compound  symmetry  functional  result
C15H18O5S2  Cc  r²SCAN+rVV10 shifted to the HSE06 gap  refractive index at 589 nm (at 47° from c) 1.67; refractive index at 589 nm (along b) 1.69; refractive index at 589 nm (at 21° from a) 1.77
CdI2-type Br2Co  -  r²SCAN+U+rVV10 shifted to the HSE06 gap  refractive index at 589 nm (across c) 2.12; refractive index at 589 nm (along c) 2.05
BrClPY2  P3m1, No. 156  r²SCAN+rVV10  formation energy -2.17 eV/atom
Ag3AlTe4  I-42m  r²SCAN+rVV10  band centre from the Fermi level (filled shells, Te 5p) -2.48 eV